Simulation summary

| Compound | Symmetry | Functional | Remark | Bulk modulus [GPa] |
|---|---|---|---|---|
| RhAgAuZn3 | #139 | HSE06 | - | 120 |
| Li2TlAsSe2S2 | #42 | r2SCAN | - | 28 |
| Co3GaIn3 | #166 | SevenNet-l3i5 (machine-learned potential) | - | 119 |
| Y6CSe5 | #12 | PBEsol | - | 86 |
| SrCaMgP2 | #36 | PBEsol | - | 48 |
| Pb7S5Se2 | #2 | PBEsol | doubtful: it relaxed to a cell whose proportions differ from the given one's by over 8% | 58 |
| SrTaNO2 | #26 | r2SCAN | - | 166 |
| Zr4SiC2 | #63 | PET-MAD-S 1.6 (machine-learned potential) | - | 147 |
| SrBiSe2F | P4/nmm | PET-MAD-S 1.6+D3(BJ) (machine-learned potential) | doubtful: the cell is unstable against strain in DFT | 50 |
| Sn3SbBi3 | P-1 | PET-OMat-S (machine-learned potential) | - | 43 |
| chalcopyrite cadmium tin phosphide | #122 | PBEsol | - | 65 |
| Cd2SnPbP4 | #82 | PBEsol | - | 61 |
| MgBePb2P4 | I-4 | r2SCAN | - | 62 |
| Ti3Rh6SnGe2 | #71 | PET-OMAD-S (machine-learned potential) | - | 197 |
| BaSiTe3 | P-1 | PET-OMAD-S (machine-learned potential) | - | 15 |
| Mn2Fe2Co | #166 | MEAM (force field) | - | 166 |